Calculated properties

formula; space group; system; functional; remark; result
Cs2Cd2Br5Cl; I4/mmm; -; LAK; -; electron effective mass 0.22 m_e
(11-20) InAl4P4As surface; R3m; film 7.9 angstroms in thickness; HISS; -; ionization potential 6.35 eV
BaFe2Si2; I4/mmm; -; r2SCAN meta-GGA; -; "lattice constant a 4.070 Å; lattice constant c 11.53 Å; density 5.309 g/cm³; mean distance to the nearest neighbour 2.481 Å; shortest distance between two atoms 2.228 Å"
CaPdIn4; P2_1/m; neutral V_Pd defect, 24-atom supercell, referenced to the pure elements; r2SCAN meta-GGA; -; formation energy 1.73 eV
Ti6Ga2N; P4/mmm; neutral B interstitial, 36-atom cell; HSE06 hybrid DFT; -; density of states within about 0.4 eV of the Fermi level 0.631 states/eV per atom
Sr2AsI; R-3m; (11-20) surface, 18.2 Å film; DFT (PBEsol); -; surface energy 0.67 J/m2
Nb5SiAs2; C2/c; neutral V_Si defect, supercell size: 32 atoms; r2SCAN meta-GGA; -; density of states within about 0.4 eV of the Fermi level 0.516 states/eV per atom
(1 0 1) PtAl4Ge surface; P4/mmm; film 10.3 angstroms in thickness; DFT-LDA; -; calculated band gap 0.00 eV
(0 0 1) Sc4FeBi surface; C2/c; film 10.3 angstroms in thickness; mBEEF; -; density of states within about 0.2 eV of the Fermi level 0.921 states/eV per atom
BaNi3P2; C2/m; -; SevenNet-0 (machine-learned potential); -; lowest optical phonon at the zone centre (negative if imaginary) 63.32 cm⁻¹
Hf2N2Se; P63/mmc; (11-20) surface, 3.6 Å film; HSE06 hybrid DFT; -; calculated smallest direct gap 2.180 eV
(1 0 0) ZrAu2 surface; I4/mmm; film 7.1 angstroms in thickness; HSE06 hybrid DFT; -; calculated band gap 0.00 eV
Mg6Rh2Pt; P-3m1; Ir_Pt defect, 1/4 substitution; r2SCAN+SOC; doubtful: it includes the strain energy of another functional's geometry; substitution energy 1.08 eV
SrCaAuAl; Amm2; -; r2SCAN meta-GGA; -; volume 29.3 Å³/atom
Hf2CrRh; P4/mmm; (110) surface, 4.5 Å film; r2SCAN meta-GGA; -; surface energy 1.84 J/m2
(10-11) Zr6Fe7 surface; R-3m; film 8.5 angstroms in thickness; r2SCAN meta-GGA; -; magnetic moment 0.95 μB/atom